First-principles data

With r2SCAN+rVV10, we obtain for initially unpassivated, dimerized diamond (100) in the symmetric (2×1) structure, after adsorbing 11.9 hydrogen atoms per nm² (1.01 nm² supercell) (remark: from a provisional projection; r2SCAN+rVV10's magnetism here may be an artefact) a mean ICOHP of the intact C–C back bonds before modification, for surface C bonded to 1 H of the added atoms of -12.84 eV and a post-modification mean ICOHP of surviving C-C back bonds at surface C bonded to 1 added H of -10.12 eV.